{"compound": "Sn5Si7", "space_group": "Pmm2", "system": "neutral Si vacancy (site 4 of 7), 24-atom cell", "method": "PBEsol", "net spin moment of the cell [μB]": 0.084, "largest spin moment on one atom [μB]": 0.008}
{"compound": "FeAl6", "space_group": "Cmcm", "method": "vdW-DF-C09", "density of states within about 0.4 eV of the Fermi level [states/eV per atom]": 0.335}
{"compound": "Ti2NiAl intermetallic", "space_group": "I4/mmm", "system": "neutral missing Ni atom, supercell of 32 atoms", "method": "PBEsol", "remark": "doubtful: it relaxed to a cell whose proportions differ from the given one's by over 8%", "density of states within about 0.4 eV of the Fermi level [states/eV per atom]": 1.081}
{"compound": "Ba8La intermetallic", "space_group": "I4/mmm", "system": "(100) surface plane, 19.0-Å-thick slab", "method": "HSE06", "computed band gap [eV]": 0.00}